Computed values

PBEsol gives CsLuRuH6 (space group F-43m) a volume of 12.1 A^3/atom.
SOGGA gives Ca3HfZr2N6 (space group C2/m) a volume of 12.9 A^3/atom.
LDA gives In3GaSbAs3 (space group Amm2) a volume of 27.7 A^3/atom.
BEEF-vdW gives BaSr3SbBr5 (space group Imm2) (-1.6% biaxial strain parallel to (010)) a volume of 38.6 A^3/atom.